First-principles data

compound	case	method	remark	change in the top electron barrier on going from the stoichiometric to the off-stoichiometric interface [eV]
short-circuited Ru(0001)/Hf0.5Zr0.5O2(111)/Ru(0001) capacitor with a polar Pca2_1 film	6 cation planes thick, ordered alloy, hcp Ru strained to fit the film, abrupt single-domain model, polarization counted from cubic fluorite, with 1 O removed for each outermost cation at its top interface, polarized away from the top interface	r2SCAN+rVV10	not checked against measurements	-0.26
short-circuited W(110)/Hf0.5Zr0.5O2(001)/W(110) capacitor with a polar Pca2_1 film	8 cation planes thick, ordered alloy, bcc W strained to fit the film, abrupt single-domain model, polarization counted from cubic fluorite, with Nb in place of all the outermost cations and 1/2 O added for each outermost cation at its top interface, polarized toward the top interface	RPBE on r2SCAN+rVV10 geometries	not checked against measurements	-0.33
short-circuited Mo(110)/Hf0.5Zr0.5O2(001)/Mo(110) capacitor with a polar Pca2_1 film	8 cation planes thick, ordered alloy, bcc Mo strained to fit the film, abrupt single-domain model, polarization counted from cubic fluorite, with 1/2 O added and 1/2 H added for each outermost cation at its top interface, polarized toward the top interface	TASK on r2SCAN+rVV10 geometries	not checked against measurements	0.08